Calculated properties

| compound | space group | case | method | remark | result | measured |
|---|---|---|---|---|---|---|
| AgAlSnTeS3 | P1 | - | MACE-MPA-0+D3(BJ) (machine-learned potential) | - | VRH shear modulus G 12.26 GPa; Hill Young's modulus EH 32.80 GPa; frequency of the highest optical mode at Γ in the computed cell 415.4 cm^-1; excess enthalpy over a mechanical mixture of I-4 AgAlSnTe4 and I-4 AgAlSnS4 19.81 meV atom⁻¹; VRH Poisson's ratio 0.338; isotropic aggregate VP 3.361 km/s | - |
| Zr2ZnAgIn2 | P-6m2 | - | HISS | - | cell volume per atom 20.0 Å³/atom | - |
| Mg2NbIn | P4/mmm | - | HSE06 | without LO-TO splitting | highest phonon wavenumber at q = 0 (without LO–TO splitting) 302 cm^-1 | - |
| Ru5Ag3 | Amm2 | at the lattice parameters of Ru5Rh3 | PBEsol | - | DOS within ~0.2 eV of EF 1.122 states/eV per atom | - |
| W2NbSi6 | Fmmm | - | PET-OMAD-S (machine-learned potential) | - | VRH shear modulus G 148.0 GPa; Hill Young's modulus EH 354.6 GPa; VRH Poisson's ratio 0.198; isotropic aggregate VP 6.811 km/s; shear sound speed (polycrystalline) 4.181 km/s; elastic-constant Debye temperature TD 574.0 K | - |
| Na2LaBiSe2S2 | P2/m | - | r2SCAN | - | ΔEf -1.46 eV per atom | - |
| K2AgIrCl6 | P-3m1 | +0.5% uniaxial strain along [1-100] | HSE06 | - | a-axis length 7.000 Å; lattice parameter c 6.873 Å; ρ_calc 3.378 g cm⁻³; average nearest-neighbor distance 2.575 Å; distance from chlorine to the closest atom in its first coordination shell 2.354 Å; longest Cl bond length in the first coordination shell 2.354 Å | - |
| ZrNb3CN3 | Amm2 | - | HSE06 | doubtful: it includes the strain energy of another functional's geometry | ΔEf -1.16 eV per atom | - |
| TaVSn2 | I4mm | - | PBEsol | - | cell volume per atom 20.3 Å³/atom | - |
| 2H-WS2 | P63/mmc | +1.5% biaxial strain in the (0001) plane, other dimensions held | LDA | - | ΔE vs. the undeformed cell 7.480 meV atom⁻¹; mean in-plane stress σ∥ (positive = tensile) 4.516 GPa | - |
| Pd3PtAg2S6 | P-3m1 | under an applied pressure of 4 GPa | HSE06 | - | a-axis length 6.916 Å; lattice parameter c 5.147 Å; ρ_calc 7.183 g cm⁻³; average nearest-neighbor distance 2.390 Å; distance from sulfur to the closest atom in its first coordination shell 2.308 Å; longest S bond length in the first coordination shell 2.381 Å | - |
| CrGaV2O8 | C2/m | - | PBEsol | - | magnetic moment per atom 0.25 μB/atom | - |
| SrSc2HfO6 | R3 | - | MACE-MPA-0 (machine-learned potential) | - | lowest zone-center optical phonon frequency (negative if imaginary) 110.2 cm^-1 | - |
| Ga2TeS | P63mc | +2.4% biaxial strain in the (0001) plane, other dimensions held | HSE06+D3 | without LO-TO splitting | highest phonon wavenumber at q = 0 (without LO–TO splitting) 301 cm^-1 | - |
| Ag3SO4F | P-43m | under an applied pressure of 8 GPa | PBEsol | - | lowest zone-center optical phonon frequency (negative if imaginary) -39.18 cm^-1 | - |
| WO3 | P4/nmm | +4.5% shear strain between [001] and [110] | QSGW | - | calculated Eg 2.36 eV | unstrained WO3 (P21/c): band gap 2.7 eV (indirect) |
| Na2POF5 | Imm2 | - | PBEsol | doubtful | a-axis length 6.044 Å; lattice parameter c 6.128 Å | - |
| Li2In2SeS3 | C2 | - | PET-OMat-S (machine-learned potential) | - | ΔEf -0.94 eV per atom | - |
| Cs2K2OAt2 | I4/mmm | at the lattice parameters of Cs2Rb2OAt2 | SG4 | - | lowest zone-center optical phonon frequency (negative if imaginary) 27.03 cm^-1 | - |
| Pd2AuCu | P4/mmm | - | r2SCAN | - | cell volume per atom 14.7 Å³/atom | - |
| In4Ga2AsP3Sb2 | P1 | - | PBEsol | - | isotropic aggregate VP 4.342 km/s; shear sound speed (polycrystalline) 2.399 km/s; elastic-constant Debye temperature TD 266.4 K | - |
| La4Sc2O9 | P-3m1 | - | DD-RSH-CAM | - | calculated minimum vertical band gap 5.921 eV | - |
| TaMoW2 | Fm-3m | - | HSEsol | - | DOS within ~0.2 eV of EF 0.309 states/eV per atom | - |
| Ni2AlSi | Fm-3m | on the lattice of Ru2AlSi | r2SCAN | - | lowest zone-center optical phonon frequency (negative if imaginary) 84.82 cm^-1 | - |